DFT results

crystal	space group	measured	method	remark	formation energy per atom [eV per atom]
tetragonal Ca4GaP	P4/mmm, no. 123	-	r²SCAN	-	-0.73
trigonal Co3Ru5	P3m1, no. 156	-	PET-OMat-S (machine-learned potential)	-	0.10
ZnTe	Pmmn	ZnTe (F-43m): formation enthalpy = -28.1 kcal/mol (298 K)	HSE	-	-0.52
PtAu8Ag6	R-3	-	r²SCAN+SOC	doubtful: it includes the strain energy of another functional's geometry	0.00